{"compound": "lead(II) titanate (PbTiO3)", "system": "2D sheet", "method": "r2SCAN+rVV10", "remark": "doubtful", "valence band maximum below the vacuum level [eV]": 5.1}
{"compound": "iron monosilicide (FeSi)", "space_group": "P6_3/mmc", "method": "DFT-LDA", "near-Fermi-level density of states (DOS, window half-width ≈ 0.2 eV) [states/eV per atom]": 1.256, "mean carrier speed at the Fermi energy [10⁵ m/s]": 2.316, "near-EF spin polarization [%]": -50.22, "largest atomic spin magnetic moment [Bohr magnetons]": 1.276}
{"compound": "ordered Si0.25Ge0.75", "space_group": "P-4m2", "method": "GGA-PBEsol", "V/N [Å3/atom]": 22}
{"compound": "Ni1 Sc1", "space_group": "Pm-3m", "system": "-3% biaxial strain in the (001) plane", "method": "r2SCAN meta-GGA", "softest optical mode frequency at q = 0 (negative if unstable) [cm-1]": 212.0}